Computed values

- Ta in Im$\bar{3}$m, cubic, substitutional V on the Ta site at the 1/2⟨111⟩ 71° mixed dislocation, dislocation with b = 1/2⟨111⟩ lying along ⟨111⟩ in the (110) slip plane, defect–image distance 8.5 Å along the line: DFT-PBEsol V nearest-neighbour distance in bulk 2.79 Å, Löwdin charge of V in the bulk 0.37 e